compound & symmetry & case & method & remark & result \\
\hline
AgGaSn2O6 & R3 & neutral Ga-on-Ag antisite, 40-atom cell & PBEsol & doubtful: the average over energy may be far from the value at the Fermi level itself, and can even change the other way & electronic DOS in a window of about ±0.4 eV centered on the Fermi energy 0.066 states/eV per atom \\
Ga2AlBi3 & I-4m2 & - & PBEsol & doubtful & electronic DOS in a window of about ±0.2 eV centered on the Fermi energy 0.064 states/eV per atom \\
hexagonal MoP(11-20) slab & - & thickness t = 8.0 Å & PBEsol & - & mean nearest-neighbor separation 2.401 angstrom; geometric slab thickness excluding atomic radii 6.648 angstrom; minimum nearest-neighbour distance 2.369 angstrom \\
ZnCdSeTe(11-20) slab & R3m & thickness t = 19.7 Å & r2SCAN & - & CBM depth below vacuum 4.23 eV \\